DFT results

Calculations on a neutral S vacancy in ordered CdS0.5Se0.5 (P-4m2) (32-atom cell) with DFT-HSE06 yield a mean outward relaxation of the nearest neighbours around the defect of -0.215 Å and a maximum host-atom displacement Δr_max of 0.687 Å.

With DFT-r2SCAN, we obtain for neutral Pt on the Al site in ScPt6Al (P4/mmm) (32-atom cell) a mean outward relaxation of the nearest neighbours around the defect of 0.025 Å and a maximum host-atom displacement Δr_max of 0.040 Å.

Calculations on a neutral Si vacancy (site 2 of 7) in ordered Sn0.5Si3.5C (Cm) (30-atom cell) with DFT-r2SCAN yield a mean outward relaxation of the nearest neighbours around the defect of -0.302 Å and a maximum host-atom displacement Δr_max of 0.723 Å.

Calculations on neutral Te on the Se site (site 2 of 3) in ordered InTe0.5Se0.375S0.125 (P3m1) (48-atom cell) with rVV10 yield a mean outward relaxation of the nearest neighbours around the defect of 0.130 Å and a maximum host-atom displacement Δr_max of 0.134 Å.